Computed values

DFT-PBEsol predicts that the point defect Al_Sn in Sr2HfSnO6 (C2/m, monoclinic) (substitution level 1/4) (remark: doubtful: the moment doesn't fit the electron count, so bands are partly filled on this k-mesh) has a net spin magnetisation per cell of 0.779 Bohr magnetons and a largest single-site spin moment (m_max) of 0.108 Bohr magnetons.

DFT-r2SCAN predicts that diamond-cubic Ge has a lattice parameter a of 5.674 Å, a density ρ of 5.282 g/cc, a mean nearest-neighbour (NN) spacing of 2.457 Å and a closest contact distance among atoms other than hydrogen of 2.457 Å. In experiments on it, a = 5.65 Å (experimental reference value) and the density is 5.36 g/cm³ (298 K).

HSE06@PBE predicts that the (010) surface of HfZrO4 (P21/m, monoclinic) (t_film = 3.6 Å) has a computed smallest direct gap of 5.483 eV.

DFT-PBEsol predicts that the (110) surface of beta-tin Si (t_film = 16.9 Å) has a mean nearest-neighbour (NN) spacing of 2.456 Å, a distance between the top and bottom atomic planes of the slab of 15.18 Å and a minimum nearest-neighbour distance of 2.424 Å.